Computed values

According to r2SCAN meta-GGA, molybdenum nickel boride (Mo$_{3}$NiB$_{3}$) in Cmcm (face: (1 3 0), rich: Mo) has a surface formation energy of the most stable termination of the (130) facet at the upper limit of the molybdenum chemical potential of 3.04 J/m² and a work function Φ of the lowest-energy (130) surface termination at the Mo-rich limit of 4.85 eV.